Computed values

r2SCAN gives CaBi3 [Cmcm] a calculated band-gap energy of 0.00 eV. Measurements on CaBi3 (Pm-3m) find a band gap of 0 eV (a metal, no gap). r2SCAN+rVV10 predicts that Li5NS [P4/mmm] has a calculated band-gap energy of 2.05 eV. r2SCAN+U+rVV10 predicts that MnTi2Cl6 [P-31m] has a calculated band-gap energy of 2.10 eV. r2SCAN gives the Ni-Au-Sn-Bi compound NiAuSnBi [P2_1/m] a calculated band-gap energy of 0.00 eV. HSE06 predicts that Tl3BiSe3 (thallium bismuth selenide) [R3m] has a calculated band-gap energy of 1.33 eV. r2SCAN+rVV10 gives Rb2GeTe5 [I4/mcm] a calculated band-gap energy of 0.45 eV. HSEsol predicts that SrCu2As4 [I4/mmm] has a calculated band-gap energy of 0.00 eV. r2SCAN predicts that the Y-Ni-Pd compound Y12Ni5Pd2 [Imm2] has a calculated band-gap energy of 0.00 eV.